- monoclinic HfO2 [P21/c], Sc on Hf's site next to interstitial H: r2SCAN meta-GGA metastable transition level above valence band (-1/-2) 2.31 eV
- rutile (titanium dioxide), complex of substitutional Mg on the Ti site and the H interstitial (Mg_Ti–H_i): HSE06 hybrid DFT (remark: sensitive to the host's soft mode) metastable transition level above valence band (0/-1) 0.28 eV, metastable transition level below conduction band (0/-1) 3.10 eV
- tetragonal rutile tin dioxide, Sn vacancy (V_Sn): PBE0 (remark: the host may rearrange around v_Sn(-1); v_Sn can rearrange into a lower defect) metastable transition level above valence band (-1/-2) 2.70 eV
- wurtzite GaN [P63mc], Sc on Ga's site next to interstitial Ga: r2SCAN meta-GGA (remark: Sc_Ga–Ga_i(+1) has rearranged away from the named sites) metastable transition level above valence band (+2/+1) 1.76 eV
- B4 zinc oxide, complex of substitutional Sn on the Zn site and substitutional Sn on the Zn site (Sn_Zn–Sn_Zn): PBE0 metastable transition level above valence band (+3/+2) 1.86 eV
- ordered Hf0.5Zr0.5O2 [Pc], substitutional W on the Hf site (W_Hf), chemically ordered alloy: HSE06 hybrid DFT metastable transition level above valence band (-1/-2) 5.04 eV, metastable transition level below conduction band (-1/-2) 0.54 eV
- 4H-silicon carbide, complex of substitutional B on the C site and the O interstitial (B_C–O_i): HSE06 hybrid DFT metastable transition level above valence band (+1/0) 1.87 eV, metastable transition level below conduction band (+1/0) 1.27 eV, metastable transition level above valence band (0/-1) 1.78 eV, metastable transition level below conduction band (0/-1) 1.36 eV
- theta-alumina, complex of substitutional F on the O site and substitutional N on the O site (F_O–N_O): HSE06 hybrid DFT metastable transition level above valence band (-1/-2) 6.00 eV, metastable transition level below conduction band (-1/-2) 0.57 eV
- A-lanthanum oxide, substitutional Ge on the La site (Ge_La): r2SCAN meta-GGA metastable transition level above valence band (+1/0) 3.18 eV, metastable transition level above valence band (0/-1) 2.09 eV, metastable transition level above valence band (-1/-2) 4.14 eV, metastable transition level above valence band (-2/-3) 3.47 eV
- zincblende zinc telluride, complex of substitutional Cl on the Te site and the Te vacancy (Cl_Te–V_Te): HSE06 hybrid DFT (remark: Cl_Te–v_Te(0) can rearrange into a lower defect; the host may rearrange around Cl_Te–v_Te(0); the host may rearrange around Cl_Te–v_Te(-1)) metastable transition level above valence band (0/-1) 1.13 eV, metastable transition level below conduction band (0/-1) 1.11 eV
- baddeleyite (zirconia), H interstitial (H_i): HSE06 hybrid DFT metastable transition level above valence band (+1/0) 5.01 eV, metastable transition level below conduction band (+1/0) 0.20 eV, metastable transition level above valence band (0/-1) 2.99 eV, metastable transition level below conduction band (0/-1) 2.22 eV
- bixbyite indium oxide, O self-interstitial (O_i): PBE0 metastable transition level above valence band (-1/-2) 2.41 eV